First-principles data

| crystal | space group | functional | remark | result |
|---|---|---|---|---|
| TlIn₃₀TcO₃₂ | No. 99 | DFT (r2SCAN) | the magnetic order is undecided | largest local moment 2.09 μB; magnetisation μ_0M 0.04 T; E(lowest non-FM order) − E(FM) 0.0 meV per magnetic atom |
| Ca₂CoNi₃Si₄ | No. 115 | DFT (r2SCAN) | the magnetic order is undecided | largest local moment 0.89 μB; magnetisation μ_0M 0.07 T; Fermi-level spin polarization magnitude 9 %; E(lowest non-FM order) − E(FM) 3 meV per magnetic atom |
| ThMg₂Ni₉ | No. 166 | DFT (r2SCAN) | - | largest local moment 0.38 μB; magnetisation μ_0M 0.19 T; Fermi-level spin polarization magnitude 53 %; E(lowest non-FM order) − E(FM) 12 meV per magnetic atom |
| Ba8Sr8Ca7GdTaMo7O48 | P1 | DFT (r2SCAN) | the magnetic order is undecided | largest local moment 6.82 μB; magnetisation μ_0M 0.07 T; E(lowest non-FM order) − E(FM) 0.0 meV per magnetic atom |
| Fe2GaB2 | I41/amd | DFT (r2SCAN) | - | largest local moment 1.56 μB; magnetisation μ_0M 0.77 T; Fermi-level spin polarization magnitude 85 %; E(lowest non-FM order) − E(FM) 46 meV per magnetic atom |
| MgInO2 | R-3m | r²SCAN+U | - | largest local moment 0.19 μB; magnetisation μ_0M 0.00 T; Fermi-level spin polarization magnitude 0.00 %; E(lowest non-FM order) − E(FM) -6 meV per magnetic atom |
| Ag₆BiO₈(CO₃) | No. 9 | r²SCAN+rVV10 | - | largest local moment 0.09 μB; magnetisation μ_0M 0.02 T; Fermi-level spin polarization magnitude 11 %; E(lowest non-FM order) − E(FM) 5 meV per magnetic atom |
| MnCo₅N₂ | No. 65 | DFT (r2SCAN) | - | largest local moment 3.76 μB; magnetisation μ_0M 0.00 T; Fermi-level spin polarization magnitude 0.00 %; E(lowest non-FM order) − E(FM) -22.2 meV per magnetic atom |
| CrAu4Al | Pmmm | DFT (r2SCAN) | - | largest local moment 3.64 μB; magnetisation μ_0M 0.00 T; Fermi-level spin polarization magnitude 0.00 %; E(lowest non-FM order) − E(FM) -102 meV per magnetic atom |
| Ni₂Pt | No. 141 | DFT (r2SCAN) | - | largest local moment 0.96 μB; magnetisation μ_0M 0.66 T; Fermi-level spin polarization magnitude 80 %; E(lowest non-FM order) − E(FM) 40 meV per magnetic atom |
| AlVO(PO₄) | No. 15 | hybrid DFT (HSE06) | - | largest local moment 2.22 μB; magnetisation μ_0M 0.00 T; E(lowest non-FM order) − E(FM) -29 meV per magnetic atom |
| TiW2Cr2Co5Ge5 | Imm2 | DFT (r2SCAN) | - | largest local moment 2.52 μB; magnetisation μ_0M 0.00 T; Fermi-level spin polarization magnitude 0.00 %; E(lowest non-FM order) − E(FM) -7 meV per magnetic atom |
| Fe2(SeO4)3 | R-3 | r²SCAN+U | - | largest local moment 4.05 μB; magnetisation μ_0M 0.00 T; E(lowest non-FM order) − E(FM) -19 meV per magnetic atom |
| Fe₂Co₉Ru | No. 164 | DFT (r2SCAN) | - | largest local moment 3.00 μB; magnetisation μ_0M 2.02 T; Fermi-level spin polarization magnitude 50 %; E(lowest non-FM order) − E(FM) 123 meV per magnetic atom |
| MnFeOsIr₂ | No. 107 | DFT (r2SCAN) | - | largest local moment 3.52 μB; magnetisation μ_0M 0.00 T; Fermi-level spin polarization magnitude 0.00 %; E(lowest non-FM order) − E(FM) -220 meV per magnetic atom |
| Sr₂Eu₂Te₃ | No. 166 | r²SCAN+rVV10 | the magnetic order is undecided | largest local moment 7.08 μB; magnetisation μ_0M 0.00 T; Fermi-level spin polarization magnitude 0.00 %; E(lowest non-FM order) − E(FM) 0.0 meV per magnetic atom |